Within r2SCAN, the (100) facet of γ-AlTi is found to have a specific surface energy of 2.08 J m-2.

Within r2SCAN+D4, the (130) surface of BiICl4 [C2/c] is found to have a specific surface energy of 0.13 J m-2.

Ba₂O₂Pt [I4/mmm] was studied in r2SCAN, where its B_0 equals 79 GPa.

CsGdNi₄Si₄ [P4/mmm] was studied in r2SCAN, where its mean atomic volume equals 18.8 Å³/atom.

BaBe13 [P-6] was studied in r2SCAN, where its elongation ratio of the Wulff shape equals 1, its flatness of the crystal's equilibrium form equals 1.97, its dominant facet family's share of the equilibrium crystal shape (ECS) area equals 46 %, its Wulff-averaged surface energy equals 1.22 J m-2, its 5 nm particle formation energy equals 0.189 eV per atom and its equilibrium morphology sphericity equals 0.86.

Within RPBE, YRh2As [Pnma] is found to have a DFT-RPBE adsorption energy E_ads of C of 2.22 eV.

CsGe₃Rh₄ [P4/nmm] was studied in r2SCAN+rVV10, where its magnetization M equals 0.00 μ_B/atom.

Cu₃Ga₃P₈S₄Si₅ [P1] was studied in HSE06, where its calculated bandgap equals 2.09 eV.